Calculated properties

According to r²SCAN shifted to the HSE06 gap, monoclinic bismuth scandate in P2₁/c, monoclinic has an onset of direct absorption at 1 per μm of 4.12 eV, a calculated onset above band gap of 0.27 eV, an onset of direct absorption at 10 per μm of 4.59 eV, a direct absorption at 589 nm of 0.00 per μm and an efficiency of an ideal solar cell 0.5 μm thick by direct absorption of 0.0 %.
According to r²SCAN shifted to the HSE06 gap, BiInTa2O8 in P-1 has an onset of direct absorption at 1 per μm of 4.50 eV, a calculated onset above band gap of 0.03 eV, an onset of direct absorption at 10 per μm of 4.75 eV, a direct absorption at 589 nm of 0.00 per μm and an efficiency of an ideal solar cell 0.5 μm thick by direct absorption of 0.0 %.
According to r²SCAN shifted to the HSE06 gap, monoclinic SbO₂F in C2/c, monoclinic has an onset of direct absorption at 1 per μm of 3.54 eV, a calculated onset above band gap of 0.27 eV, an onset of direct absorption at 10 per μm of 4.42 eV, a direct absorption at 589 nm of 0.00 per μm and an efficiency of an ideal solar cell 0.5 μm thick by direct absorption of 1.2 %.
At the r²SCAN shifted to the HSE06 gap level, K2LiNbO4 in P21/c shows an onset of direct absorption at 1 per μm of 6.51 eV, a calculated onset above band gap of 0.57 eV, an onset of direct absorption at 10 per μm of 6.86 eV, a direct absorption at 589 nm of 0.00 per μm and an efficiency of an ideal solar cell 0.5 μm thick by direct absorption of 0.0 %.